crystal, space group, case, method, remark, result
CsKAsH, "P3m1, no. 156", on the lattice of CsKPH, HSE06 hybrid DFT, -, calculated E_gap 1.55 eV
Hf2SnS3Se3, P3m1, +1.5% biaxial strain in the (0001) plane, DFT-LDA, -, elastic strain energy 4.060 meV/atom; mean in-plane stress (negative in compression) 2.099 GPa
LaIBr2, "Cmc2_1, no. 36", -1% uniaxial strain along [100], r2SCAN+D3(BJ), -, minimum optical phonon frequency ω_min at the Γ point (imaginary modes negative) 47.61 cm⁻¹
Na2HOCl, "P2_1/m, no. 11", -, MACE-MPA-0 (machine-learned potential), without LO-TO splitting, highest optical phonon frequency at Γ 3628 cm⁻¹
HfNi2Ga, "Fm-3m, no. 225", -, DFT (PBEsol), -, electron-phonon coupling constant λ 0.966; electronic MFP λe (T = 300 K) 1.858 nm
ReRh2, Cmcm, "+2% biaxial strain in the (010) plane, other dimensions held", r2SCAN+SOC, -, D(E) averaged from about 0.2 eV below to about 0.2 eV above EF 0.655 states/eV per atom; elastic strain energy 26.06 meV/atom; mean in-plane stress (negative in compression) 14.17 GPa
YPtAs, "P-6m2, no. 187", -, HSEsol, -, calculated E_gap 0.00 eV
Ti3SeS, "Cmcm, no. 63", -, r2SCAN meta-GGA, -, minimum optical phonon frequency ω_min at the Γ point (imaginary modes negative) 92.95 cm⁻¹